Q: What does r2SCAN with HSE06 band edges give for Ca on GaP(001) (remark: this method failed a lab check: a barrier's change between two contacts on one III–V crystal; this method failed a lab check: a barrier's change between two nitrides or other such compounds on Si or Ge)?
A: The electron injection barrier is 0.696 eV and the hole injection barrier is 1.54 eV.

Q: What does r2SCAN+rVV10 with HSE06 band edges give for a monoclinic GdTaO₄(001)/hexagonal InN(101̄0) stack (remark: 4f levels left out)?
A: The Ev(GdTaO₄) - Ev(InN) is -2.10 eV and the Ec(GdTaO₄) - Ec(InN) is 2.82 eV.

Task: estimate the r2SCAN+rVV10 with HSE06 band edges result for a rhombohedral Sr₂NBr(0001)/InSe(0001) (P6₃/mmc) stack.
Answer: Ev(Sr₂NBr) - Ev(InSe) -0.157 eV and Ec(Sr₂NBr) - Ec(InSe) 1.60 eV

Q: What does r2SCAN+rVV10 give for cubic Nb(110) grown on cubic NbFeSb(110) (remark: this method failed a lab check: work of separation)?
A: The W_sep is 3.90 J m-2.